First-principles data

NiCo$_2$Fe$_5$ in I4/mmm, neutral Fe-on-Ni antisite defect, 32-atom cell by OFR2 => D(E) averaged from about 0.4 eV below to about 0.4 eV above E$_F$ 0.664 states/eV per atom, spin polarization P close to the Fermi level -46.47 %, cell spin magnetic moment 71.66 μB, maximum local spin moment 2.735 μB
WV$_3$ in Cmcm by PET-OMAD-S (machine-learned potential) => ΔE$_f$ 0.0 eV per atom
GaIr$_3$Y$_2$ in R$\bar{3}$m, neutral Ir-on-Y antisite defect, 48-atom cell, from the pure elements by rev-vdW-DF2 (remark: doubtful: it includes the strain energy of another functional's geometry) => defect formation enthalpy ΔH$_f$ 2.8 eV
Hf$_2$CBi(11$\bar{2}$0) surface in P6$_3$/mmc, 6.8 Å film by DFT-HSE06 (remark: doubtful: it includes the strain energy of another functional's geometry) => specific surface energy 1.7 J m-2
AgPd$_2$Se$_4$ in I4$_1$/amd, substitutional Cu impurity at the Ag site, 1 in 4 by DFT-HSE06 => substitution energy -0.2 eV
W$_4$VTa in P4/mmm by BEEF-vdW => theoretical electronic band gap 0.0 eV
ZnTa2O6 in P42/mnm, S substituting for O (site 1 of 2), 2.08% S by DFT-HSE06 => a-axis lattice constant 4.764 Å, cell length c 9.253 Å, ⟨d$_{NN}$⟩ (dopant site, 3-fold coordination) 2.334 Å, relative variation of the volume per atom 1.530 %
CuNbTe$_2$(010) surface in P2$_1$/m, 3.8 Å film by DFT-HSE06 (remark: doubtful: it includes the strain energy of another functional's geometry) => specific surface energy 0.5 J m-2
InLaPo$_2$(110) surface in Amm2, 9.7 Å film by DFT-HSE06 => specific surface energy 0.4 J m-2
KScRu2O6 in Imm2, (100) surface, 11.3 Å film by HSEsol => magnetization M 0.4 μB per atom
Sn$_2$Ge$_3$C in Cm, neutral interstitial C, 30-atom cell, from the pure elements by DFT-r2SCAN => defect formation enthalpy ΔH$_f$ 1.3 eV
Ga$_2$CaSr$_2$Ge$_2$(010) surface in Immm, 9.2 Å film by optB88-vdW => D(E) averaged from about 0.2 eV below to about 0.2 eV above E$_F$ 0.563 states/eV per atom